Computed values

At the HISS level, O_i near the a-HfO$_2$/a-InGaZnO$_4$ interface (0.8 Å deep in amorphous HfO$_2$ measured from interface 2, 0 state with 1 Hf, 1 In and 1 O neighbours, -2 state with 3 Hf and 1 In neighbours) (remark: one site in one model; not converged with the cell's size; the same calculation in HSE06 missed its lab check) shows an effective Hubbard correlation energy U of the defect at charge -1 of -0.60 eV.
At the DFT (r2SCAN) level, O_i near the a-HfO$_2$/a-SiO$_2$ interface (amorphous SiO$_2$ layer, 4.0 Å away from interface 1, bonded to 2 oxygen when the charge is +2 and to 3 hafnium when it is -2) (remark: one site in one model; the defect moves or rebonds away from this site; not converged with the cell's size; its depth differs with its charge; the same calculation in HSE06 missed its lab check) shows an effective Hubbard correlation energy U of the defect at charge -1 of -0.40 eV.
According to HISS, interstitial H near the interface of SiO2 on the polar faces of Al0.25Ga0.75N (4.8 Å into the Al0.25Ga0.75N from interface 2, the N face, (000-1), of Al0.25Ga0.75N against SiO2, bonded to 1 N at charge +1, bonded to 3 Al at charge -1) (remark: one site in one model; the same calculation in HSE06 missed its lab check) has an effective Hubbard correlation energy U of the defect at charge 0 of -2.32 eV.
According to TASK, an N vacancy near the interface of SiO2 on GaN(1-100) (0.5 Å into the GaN from interface 1, at a site bonded to 3 Ga + 1 Si) (remark: one site in one model; includes a wider rearrangement of the stack; the carrier is trapped on other atoms nearby; the same calculation in HSE06 missed its lab check) has an effective Hubbard correlation energy U of the defect at charge +1 of 1.46 eV, an effective Hubbard correlation energy U of the defect at charge 0 of -0.31 eV and an effective Hubbard correlation energy U of the defect at charge -1 of 1.68 eV.
At the hybrid DFT (HSE06) level, interstitial C near the interface of nitrided SiO2 on the polar faces of 4H-SiC (1.8 Å into the amorphous SiO2 from interface 1, the Si face, (0001), of 4H-SiC against nitrided SiO2, bonded to 1 C + 1 H at charge +2, bonded to 1 C + 2 Si at charge -2) (remark: one site in one model; the defect moves or rebonds away from this site; not converged with the cell's size; this method missed its lab check) shows an effective Hubbard correlation energy U of the defect at charge -1 of 0.10 eV.
At the DFT (r2SCAN) level, an O vacancy near the interface in ZrO$_2$/SiO$_2$/Si(001) (d = 2.3 Å into a-SiO$_2$ from the second SiO$_2$–ZrO$_2$ interface (#3), 2 Si nearest neighbours) (remark: one site in one model; includes a wider rearrangement of the stack; not converged with the cell's size; the same calculation in HSE06 missed its lab check) shows an effective Hubbard correlation energy U of the defect at charge +1 of -1.66 eV.
At the TASK level, V_As near the In$_{0.5}$Ga$_{0.5}$P/GaAs(001) interface, with the In$_{0.5}$Ga$_{0.5}$P pseudomorphic (4.9 Å into the GaAs from interface 1, site bonded to 4 Ga) (remark: one site in one model; the defect moves or rebonds away from this site; not converged with the cell's size; the same calculation in HSE06 missed its lab check) shows an effective Hubbard correlation energy U of the defect at charge -1 of 0.40 eV and an effective Hubbard correlation energy U of the defect at charge -2 of -0.43 eV.
At the HISS level, O interstitial adjacent to the As-terminated In$_{0.5}$Ga$_{0.5}$As(001)/Al$_2$O$_3$ interface (0.4 Å into the In0.5Ga0.5As from interface 1, the upper As-terminated (001) face of In0.5Ga0.5As against Al2O3, bonded to 3 Al at charge 0, bonded to 3 Al at charge -2) (remark: one site in one model; the defect moves or rebonds away from this site; its depth differs with its charge; the same calculation in HSE06 missed its lab check) shows an effective Hubbard correlation energy U of the defect at charge -1 of 1.65 eV.
At the HISS level, a near-interface oxygen vacancy in the Al$_2$O$_3$/Ga-terminated GaAs(001) stack (0.1 Å into the amorphous Al2O3 from interface 2, the lower cation-terminated (001) face of GaAs against Al2O3, at a site bonded to 1 Al + 2 Ga) (remark: one site in one model; the same calculation in HSE06 missed its lab check) shows an effective Hubbard correlation energy U of the defect at charge 0 of 2.19 eV and an effective Hubbard correlation energy U of the defect at charge -1 of -0.26 eV.